{"formula": "NbLiS₂", "sg": "P-6m2, no. 187", "xc": "r2SCANh+SOC", "theoretical band gap E_g [eV]": 0.97}
{"formula": "HgB₂C₈N₈", "sg": "P-3m1, no. 164", "case": "P = 0.5 GPa", "xc": "r2SCAN+D3(BJ)", "theoretical band gap E_g [eV]": 4.95}
{"formula": "VZrTiTe₆", "sg": "Cm, no. 8", "case": "biaxially strained by +1.6% in the (001) plane", "xc": "r2SCAN", "theoretical band gap E_g [eV]": 0.00}
{"formula": "Sr₃BaO₈", "sg": "Fmmm, no. 69", "case": "uniaxially strained by -3% along [001]", "xc": "vdW-DF3-opt1", "theoretical band gap E_g [eV]": 2.09}
{"formula": "Li₂NaKRb₄Te₄", "sg": "I-42m, no. 121", "xc": "HSE06", "theoretical band gap E_g [eV]": 2.84}
{"formula": "Pb₂GeI₆", "sg": "R-3m, no. 166", "xc": "MGGAC", "theoretical band gap E_g [eV]": 2.37}
{"formula": "Ge₃Si₃N₈", "sg": "R3, no. 146", "case": "biaxially strained by -0.75% in the (0001) plane", "xc": "evGW0@r2SCAN", "theoretical band gap E_g [eV]": 5.24}
{"formula": "Al₉NbTi₂", "sg": "C2/m, no. 12", "xc": "PBEsol", "theoretical band gap E_g [eV]": 0.00}
{"formula": "In₅LiS₄Se₄", "sg": "P-42m, no. 111", "case": "uniaxially strained by -1% along [110]", "xc": "evGW0@r2SCAN", "theoretical band gap E_g [eV]": 2.37}
{"formula": "C₁₆H₂₄F₄CuN₂", "sg": "C2, no. 5", "xc": "TPSSh", "theoretical band gap E_g [eV]": 3.35}
{"formula": "La5Si2O12", "sg": "C2/m", "xc": "PBEsol", "theoretical band gap E_g [eV]": 0.00}
{"formula": "MgPbS₂", "sg": "Pmmn, no. 59", "case": "keeping the BaMgS₂ lattice", "xc": "HSEsol", "theoretical band gap E_g [eV]": 2.00}